formula; method; remark; result
Au(111) [Fm-3m]/CuGaO2(11-20) [R-3m] Schottky contact, lattice match 3; r2SCAN+rVV10 with HSE06 band edges; this method failed a lab check: a barrier's change between two metals on one substrate; "n-SBH 1.51 eV; p-SBH 0.931 eV"
C2/m TaSb2(20-1) on P6/mmm ThNi2(0001); r2SCAN+rVV10; -; "ideal work of separation (W_sep) 2.82 J/m2; shortest interfacial contact distance 2.46 angstrom; ΔΦ (TaSb2 relative to ThNi2) 0.138 eV"
MnSb(10-10) [P63/mmc] deposited on ZrGeTe4(010) [Cmc21]; r2SCAN+rVV10; -; "shortest interfacial contact distance 2.59 angstrom; interfacial dipole 0.0846 eV"
Ca(111) [Fm-3m] deposited on Ca3SiO(110) [Pnma], lattice match 3; r2SCAN+rVV10; this method failed a lab check: work of separation; ideal work of separation (W_sep) 0.963 J/m2